{"compound": "Li2MgSnCl6", "space_group": "R3", "method": "HSE06 hybrid DFT", "calculated band gap [eV]": 4.47}
{"compound": "LaNiRhP2", "space_group": "P4/nmm", "method": "r2SCAN meta-GGA", "absorption of a small sphere in water (400 to 700 nm) [μm²/μm³]": 14, "absorption of a small sphere in water (700 to 1350 nm) [μm²/μm³]": 5.9}